Computed values

Calculations on the gas-phase dissociative electron attachment e⁻ + AcOEt → CH3C(O)OCH2 + CH3⁻ (parent molecule: ethyl acetate) with CCSD(T)//ωB97X-D3(BJ) (remark: not checked against measurements; a structure keeps a stray imaginary mode) yield a thermochemical threshold energy at 0 K of 3.74 eV.
With r2SCAN + Boltzmann transport with a constant mean free path, we obtain for hexagonal YNiP (P6_3/mmc, no. 194) (DFT-r2SCAN optimised crystal structure) (remark: this method missed its lab check; the bands' parts of the mean Hall coefficient nearly cancel, so unequal scattering could change even its sign) an ordinary weak-field Hall coefficient at 295 K (negative if electron-like) (field along a) of -3.03 ×10⁻¹⁰ m³/C, an ordinary weak-field Hall coefficient at 295 K (negative if electron-like) (field along c) of 6.87 ×10⁻¹⁰ m³/C and an ordinary weak-field Hall coefficient at 295 K (negative if electron-like) (averaged over directions) of 0.273 ×10⁻¹⁰ m³/C.